Calculated properties

| formula | symmetry | functional | DOS(EF) [per eV per atom] |
|---|---|---|---|
| SrCoSn2 | #63 | r²SCAN | 0.40 |